First-principles data

[MVS] Ca4Mg in P-421c: density of states within about 0.2 eV of the Fermi level = 0.886 states/eV per atom
[PBEsol] Pt2B in P6_3/mmc, sodium atom occupying a platinum lattice site (Na_Pt), substitution level 1/16: lattice constant a = 2.916 Å, lattice constant c = 10.34 Å, mean distance from the doped site to its 3 nearest neighbours = 2.519 Å, change in volume per atom = 1.095 %
[PBEsol] Pd6Ba2GeAs in R-3m, (11-20) surface, 13.3-Å-thick slab: computed band gap = 0.00 eV
[r2SCAN] BaBF5 in Pmn2_1, (100) surface, 7.4-Å-thick slab: computed band gap = 7.25 eV
[r2SCAN] r-Al2Ti, neutral titanium-site vacancy (V_Ti), supercell of 24 atoms: mean outward shift of the defect site's first shell of neighbours = -0.020 Å, largest shift of a host atom = 0.063 Å
[r2SCAN] Al3La9N2 in P-3m1: density of states within about 0.4 eV of the Fermi level = 0.810 states/eV per atom
[HSE06] Ag2GeTe3 in Cc: computed smallest direct gap = 0.420 eV
[r²SCAN+SOC] Ta4Mo3 in R3m, Nb substituting for Mo (next to 1 Mo and 7 Ta), 1 in 12 (remark: doubtful: it includes the strain energy of another functional's geometry): substitution energy = 0.43 eV
[PBEsol] AuNi2Hf2 in P4/mbm, (100) surface, 10.4-Å-thick slab: computed band gap = 0.00 eV
[r2SCAN] Hf5InN4 in C2/m: lattice constant a = 14.14 Å, lattice constant b = 3.199 Å, lattice constant c = 6.382 Å, density = 12.51 g/cm³, mean distance to the nearest neighbour = 2.240 Å, β of the conventional cell = 102.3 °
[GFN1-xTB (tight binding)] Ga5AlIn2P6Sb2 in Pm: volume = 24.1 Å³ per atom
[PBEsol] In2IrSr in Cmcm: density of states within about 0.4 eV of the Fermi level = 0.486 states/eV per atom
[r2SCAN] Au8Rh in I4/mmm, (001) surface, 6.1-Å-thick slab: mean distance to the nearest neighbour = 2.828 Å, distance between the film's outermost nuclei = 4.194 Å, shortest distance between two atoms = 2.813 Å
[PET-MAD-S 1.6 (machine-learned potential)] Pd8SbSe2 in C2/m, (100) surface, 20.9-Å-thick slab: surface energy = 0.69 J/m²
[HSE06] Ga3In4Sb7 in Cm, neutral antimony antisite on the gallium site (Sb_Ga) (site 1 of 3), supercell of 42 atoms: computed gap between filled and empty levels = 0.000 eV
[HSE06] Co2AlSi2 in P-3m1, Ni substituting for Co, 1 in 18 (remark: doubtful: it includes the strain energy of another functional's geometry): substitution energy = -0.72 eV
[r²SCAN+D3(BJ)+SOC] PtVSe3Te in Pm: magnetic moment = 0.17 μB per atom
[LDA] RhCo in P2/m (remark: doubtful: it includes the strain energy of another functional's geometry): formation energy = 0.09 eV per atom
[PBEsol] Cd3S2Se in Fdd2: formation energy = -0.62 eV per atom
[PBEsol] Al7P4Sb3 in R3: bulk modulus = 70 GPa
[r²SCAN+rVV10] CrIr2 in Cmcm: density of states within about 0.2 eV of the Fermi level = 0.677 states/eV per atom
[r2SCAN] gadolinium cuprate in I4/mmm: magnetic moment = 2.01 μB per atom
[PBEsol] In2Na2SiS6 in Cc, aluminum atom occupying a silicon lattice site (Al_Si), substitution level 1/4: net spin moment of the cell = 1 μB, largest spin moment on one atom = 0.244 μB
[r2SCAN] Bi2Ru in Pnnm: bulk modulus = 103 GPa